Task: estimate the WC result for In2Al2NAs3 (space group Pm) (-1.2% uniaxial strain parallel to [100]).
Answer: DOS within ~0.2 eV of EF 0.083 states/eV per atom, energy difference ΔE with respect to the unstrained lattice 0.497 meV/atom and longitudinal stress in uniaxial tension (+) or compression (−) -0.633 GPa